First-principles data

| Formula | Symmetry | Method | Barrier height for layer gliding [meV/Å²] |
|---|---|---|---|
| Y2GeI2 | R-3m | r2SCAN+rVV10 | 1.26 |
| TiCl (titanium monochloride) | R-3m | r2SCAN+rVV10 | 0.97 |